{"compound": "Sn5Mg2", "space_group": "P4/mbm, no. 127", "method": "r2SCAN+rVV10", "remark": "doubtful", "average DOS within approximately ±0.4 eV of the Fermi level [states/eV per atom]": 0.429}